{"compound": "C5 Ti8", "space_group": "R3̄m", "system": "at 12 GPa", "method": "DFT-PBE", "volume [Å³ per atom]": 11.7}